Computed values

| compound | system | theory | remark | C 1s binding energy (referenced to the vacuum level of the adsorbate-free surface, calibrated to one measured line) [eV] |
|---|---|---|---|---|
| surface-hydroxylated m-HfO2(-111) (2.3 OH_t and 2.3 OH_br per nm²) | C atom (bonded to 2 H and 2 C; one of 2 alike) of intact adsorbed BuNH2, adsorbed at an areal density of 0.76/nm² | r²SCAN ΔSCF on r²SCAN+rVV10 geometries | its lab check passed, but had no case like this | 290.21 |